compound	symmetry	system	functional	result
Co10GaB3	Fm-3m	-	r2SCAN	mass density 8.27 g/cc; signed distance to the hull of all other phases (positive above) 64 meV/atom; E_coh 4.99 eV atom⁻¹; DOS at E_F 0.92 per eV per atom
Ti15IrSi16	Cm	-	r2SCAN	mass density 4.82 g/cc; signed distance to the hull of all other phases (positive above) 59 meV/atom; E_coh 5.49 eV atom⁻¹; DOS at E_F 0.45 per eV per atom
LiSbF4 (lithium tetrafluoroantimonate)	P212121	treated as non-magnetic	r²SCAN+rVV10	mass density 4.33 g/cc; E_coh 4.05 eV atom⁻¹
LaIrO3	Pnma	-	r2SCAN	mass density 9.89 g/cc; signed distance to the hull of all other phases (positive above) 75 meV/atom; E_coh 6.15 eV atom⁻¹